| Formula | Symmetry | Functional | Magnetic moment [μB per atom] |
|---|---|---|---|
| tetragonal Ca5Ge3O | I4/mcm | r²SCAN | 0.0 |
| 1212-type TlBa2YCu2O7 | - | r²SCAN | 0.0 |
| tetragonal Li2NpF8 | I4/mmm | r2SCAN+U | 0.1 |
| monoclinic Rb3CeBr6 | P21/c | r2SCAN+U | 0.1 |
| monoclinic NbNi2Pt6 | C2/m | r²SCAN | 0.0 |
| orthorhombic CoNb4Te4 | Pbam | r2SCAN+rVV10 | 0.0 |
| Cs2MoBr2Cl4 | I4/mmm | r2SCAN+U+rVV10 | 0.0 |
| cubic V6GeSi | Pm-3 | r²SCAN | 0.2 |
| tetragonal NiPt9Zn2 | P4/mmm | r²SCAN | 0.0 |
| monoclinic Ag2BiZnF8 | P2/m | r²SCAN | 0.1 |
| V6CrGa | Pm-3 | r²SCAN | 0.0 |
| tetragonal FePd12Al3 | P4/mmm | r²SCAN | 0.0 |
| monoclinic CuCrTiS4 | P2/m | r²SCAN | 0.0 |
| triclinic CoPuO4(OH)2 | P-1 | r2SCAN+U | 0.5 |
| cubic Ba2MnPuO6 | Fm-3m | r2SCAN+U | 0.0 |
| tetragonal YbOBr | P4/nmm | r2SCAN+rVV10 | 0.3 |